Simulation summary

NaAg2Al3O6 (C2/m) / PBE0 (remark: doubtful: it includes the strain energy of another functional's geometry) / excess enthalpy over a mechanical mixture of R-3m NaAlO2 and R-3m AgAlO2: 26.41 meV per atom
monoclinic Na2AgAl3O6 (C2/m) / PBE (remark: doubtful: it includes the strain energy of another functional's geometry) / excess enthalpy over a mechanical mixture of R-3m NaAlO2 and R-3m AgAlO2: 28.96 meV per atom